bare Ru(0001), reaction Ru(chd)(CO)3 → C9H7O3Ru* + H* (by C-H scission; Ru(chd)(CO)3 = tricarbonyl(1,3-cyclohexadiene)ruthenium) at a full inhibitor layer of trimethoxy(propyl)silane (bound by Si(nPr)(OMe)3 → SiC6H15O3* + ½ H2; 1.9 per nm²), 1.57 nm² cell | r²SCAN+rVV10 (remark: an unconfirmed saddle; the inhibitors move aside, over an unknown barrier) | reacting C-H distance at the transition state: 1.59 Å | reacting H-Ru distance at the transition state: 1.72 Å | reacting C-Ru distance at the transition state: 2.45 Å
clean (110) facet of Mo, reaction Ru(tmm)(CO)3 → C7H5O3Ru* + H* (by C-H scission; Ru(tmm)(CO)3 = tricarbonyl(trimethylenemethane)ruthenium) at a full inhibitor layer of acetic acid (bound by AcOH → C2H3O* + O* + ½ H2; 3.9 per nm²), less one molecule per cell,, supercell area of 1.54 nm² | r²SCAN+rVV10 | reacting C-H distance at the transition state: 1.47 Å | reacting H-Mo distance at the transition state: 1.79 Å | reacting C-Mo distance at the transition state: 2.31 Å
clean (110) facet of W, reaction Hf(NMe2)4 → C8H23HfN4* + H* (by C-H scission; Hf(NMe2)4 = tetrakis(dimethylamido)hafnium) at a full inhibitor layer of 1,3-dimethylimidazol-2-ylidene (bound by IMe → C5H7N2* + ½ H2; 3.4 per nm²), supercell area of 1.48 nm² | r²SCAN+rVV10 | reacting C-H distance at the transition state: 1.68 Å | reacting H-W distance at the transition state: 1.86 Å | reacting C-W distance at the transition state: 2.60 Å
clean (111) facet of Cu, reaction HfCp(NMe2)3 → C11H22HfN3* + H* (by C-H scission; HfCp(NMe2)3 = (cyclopentadienyl)tris(dimethylamido)hafnium) at a full inhibitor layer of 1,2,4-triazole (bound by triazole → C2H2N3* + ½ H2; 5.4 per nm²), supercell area of 1.48 nm² | r²SCAN+rVV10 (remark: an unconfirmed saddle; the inhibitors move aside, over an unknown barrier) | reacting C-H distance at the transition state: 1.59 Å | reacting H-Cu distance at the transition state: 1.71 Å | reacting C-Cu distance at the transition state: 3.26 Å
clean (100) surface of TiN, reaction Hf(NMe2)4 → C8H23HfN4* + H* (by C-H scission, on the surface's metal atoms; Hf(NMe2)4 = tetrakis(dimethylamido)hafnium) at a full inhibitor layer of pyridine (bound by pyridine → C5H4N* + ½ H2; 4.5 per nm²), less one molecule per cell,, supercell area of 1.78 nm² | r²SCAN+rVV10 | reacting C-H distance at the transition state: 1.79 Å | reacting H-Ti distance at the transition state: 2.12 Å | reacting C-Ti distance at the transition state: 2.30 Å
bare C54 TiSi₂(001) surface, reaction Hf(NMe2)4 → C8H23HfN4* + H* (by C-H scission; Hf(NMe2)4 = tetrakis(dimethylamido)hafnium) at a full inhibitor layer of trimethoxy(propyl)silane (bound by Si(nPr)(OMe)3 → SiC5H13O2* + CH3O*; 1.3 per nm²), supercell area of 1.57 nm² | r²SCAN+rVV10 (remark: an unconfirmed saddle; the slab has a lower form) | reacting C-H distance at the transition state: 1.75 Å | reacting H-Ti distance at the transition state: 1.84 Å | reacting C-Si distance at the transition state: 3.50 Å
clean (110) surface of NiAl, reaction Hf(NMe2)4 → C8H23HfN4* + H* (by C-H scission; Hf(NMe2)4 = tetrakis(dimethylamido)hafnium) at a full inhibitor layer of aniline (bound by aniline → C6H6N* + ½ H2; 4.3 per nm²), supercell area of 0.92 nm² | r²SCAN+rVV10 (remark: an unconfirmed saddle; the inhibitors move aside, over an unknown barrier) | reacting C-H distance at the transition state: 1.56 Å | reacting H-Al distance at the transition state: 2.53 Å | reacting C-Al distance at the transition state: 3.94 Å
clean (0001) facet of Co, reaction CoCp2 → C10H9Co* + H* (by C-H scission; CoCp2 = bis(cyclopentadienyl)cobalt) at a full inhibitor layer of aniline (bound by aniline → C6H6N* + ½ H2; 2.0 per nm²), less one molecule per cell,, supercell area of 1.47 nm² | r²SCAN+rVV10 (remark: an unconfirmed saddle) | reacting C-H distance at the transition state: 1.46 Å | reacting H-Co distance at the transition state: 1.55 Å | reacting C-Co distance at the transition state: 1.92 Å